* a-SiO₂ terminated by OH at an areal density of 4.1 nm⁻², band of the Si-O stretch of OH bonded to Si (one mode per cell) at the reacting site after the step O-H* + (O)2Hf(NEtMe)2* → (O)3Hf(NEtMe)* + HNEtMe (earlier: Hf(NEtMe)4 binds at O-H and loses NEtMe as HNEtMe, then the grafted group loses NEtMe as HNEtMe to another O-H), 1.5 nm² per periodic cell: r2SCAN+rVV10 (remark: one small patch, and a learned potential made the glass; the product may have lower forms) mean bond length ⟨r⟩ of the stretching bonds 1.598 angstrom, longitudinal Cartesian force constant between the bonded atoms 31.2 eV/Å², portion of the band attributable to the stated motion 70 %
* Zn₂SnO₄ (P₄₁₂₂) with 12.5% of the Zn sites occupied by In (3.1×10²¹ cm⁻³), ordered array of neutral impurities, 4 nearest-neighbor O, pure host's r2SCAN lattice, local symmetry 2, spin-orbit coupling neglected: LAK on r2SCAN geometries (remark: the same calculation in HSE06 missed its lab check; another form is close in energy, and other methods may prefer it) optical effective mass for E ∥ c (pure host, rigid bands, equal electron count) 0.566 m_e, optical effective mass perpendicular to the c axis (undoped host, rigid bands, same electron concentration) 0.579 m_e